Within PBE, YGa<sub>3</sub>O<sub>6</sub> [R3] (at the lattice parameters of InGa<sub>3</sub>O<sub>6</sub>) is found to have a computed band gap of 2.88 eV.
Within HSEsol, calcite-type aluminum orthoborate [R-3c] is found to have a computed band gap of 7.81 eV.
Within GW (G0W0 from PBE), α-LiAlO2 [R-3m] (at 3 GPa) is found to have a computed band gap of 9.19 eV.
Within LDA+U, MgCd<sub>2</sub>O<sub>3</sub> [P3m1] is found to have a computed band gap of 0.26 eV.
Within GW (G0W0 from PBE), zinc-blende silver bromide (+0.5% isotropic strain within the (001) plane) is found to have a computed band gap of 2.40 eV. Experiment gives unstrained AgBr (Fm-3m) a band gap of 2.8 eV (probably from optical gap).
Within PBEsol, Hf<sub>2</sub>ZrC<sub>3</sub> [P2/m] is found to have a computed band gap of 0.00 eV.
ordered InCl<sub>0.5</sub>I<sub>0.5</sub> [Amm2] (+2.4% isotropic strain within the (001) plane) was studied in rVV10, where its computed band gap equals 1.20 eV.
Within HSE06@PBE, ordered In<sub>0.625</sub>Al<sub>0.375</sub>N [C2/m] (-0.5% isotropic strain within the (010) plane) is found to have a computed band gap of 2.23 eV.